{"compound": "PbCd2STe2", "space_group": "Imm2", "method": "GGA-PBEsol", "V/N [Å³/atom]": 34.3}